formula  symmetry  case  method  result
tantalum molybdenum nitride TaMoN₂  Pmmn  (001) surface plane  DFT (r2SCAN)  WF 3.63 eV
Mg₁₆Cr₇N₂₄Se  Pm  -  DFT (r2SCAN)  density 3.42 g cm⁻³; signed distance to the hull of all other phases (positive above) 92 meV atom⁻¹; cohesive energy 4.30 eV atom⁻¹
barium hafnium oxide Ba₃Hf₂O₇  I4/mmm  -  an optimally tuned hybrid (PBE-based, with a spin-orbit correction)  calculated direct–fundamental bandgap difference (optimally tuned hybrid functional) 0.03 eV
L12 TiAl₃  Pm3̄m  (221) surface plane  r2SCAN+rVV10  WF 4.29 eV
ordered Zr₀.₁₂₅Ti₀.₈₇₅O₂  Immm  -  r2SCANh  cell volume per atom 10.6 Å3/atom
Zr₅C₃N₂  R3̄m  -  r2SCAN+rVV10  shear modulus 185 GPa; Young modulus 444 GPa
Tc-Fe compound TcFe₄  Fmmm  (115) surface plane  DFT (r2SCAN)  WF 4.84 eV
Heusler Ni2NbGa  Fm-3m  (110) surface  the study of adsorption in HSE06 (starting from r2SCAN's structures)  E_ads(O) from HSE06 -1.91 eV; E_ads(N) from HSE06 -2.05 eV; nitrogen adsorption energy minus oxygen adsorption energy with the HSE06 hybrid functional -0.142 eV
Y3Pd5  P-62m  -  r2SCAN+rVV10  density 8.34 g cm⁻³; signed distance to the hull of all other phases (positive above) 31 meV atom⁻¹; cohesive energy 5.30 eV atom⁻¹; electronic density of states at the Fermi level N(EF) 0.48 per eV per atom
double perovskite Ba₂CaOsO₆  -  V(O)×, O-rich  DFT (r2SCAN)  formation enthalpy 3.55 eV
Y₄SbTe₃  Cmmm  -  DFT (r2SCAN)  density 6.05 g cm⁻³; signed distance to the hull of all other phases (positive above) 10 meV atom⁻¹; cohesive energy 4.75 eV atom⁻¹; electronic density of states at the Fermi level N(EF) 0.51 per eV per atom
magnesium hafnium nitride MgHf₄N₅  I4/m  -  DFT (r2SCAN)  E_f -1.86 eV atom⁻¹